Calculated properties

Formula  Symmetry  System  Method  Remark  Surface energy γ [J m-2]
Cd2Hg(10-10) surface  P63/mmc, no. 194  -  r²SCAN+rVV10  -  0.62
HfMgS3(0001) surface  R3c, no. 161  -  r²SCAN  may be polar  0.74
CsNbO13Ti3Zr2(100) surface  P-1, no. 2  -  r²SCAN  -  0.13
Cs3Sc(BO3)2  P21  (001) surface  r²SCAN  -  0.19
AlGaK2Sn4(101) surface  P21, no. 4  -  r²SCAN  -  0.45
Al4B16Mg3Sc(0001) surface  P6/mmm, no. 191  -  r²SCAN  -  2.08
BeGeP2  Pna21  (110) surface  r²SCAN  may be polar  1.04
AgAl4K2NaS8(100) surface  P21/c, no. 14  -  r²SCAN+rVV10  -  0.57
Fe2P-type GePd2(10-11) surface  -  -  r²SCAN  -  1.37
Sb3ScTe6(0001) surface  R-3m, no. 166  -  r²SCAN+rVV10  -  0.15
Ag2Ge2Sb2Se5S  Pc  (001) surface  r²SCAN  -  0.27
InTe6Y3(0001) surface  R3, no. 146  -  r²SCAN  -  0.07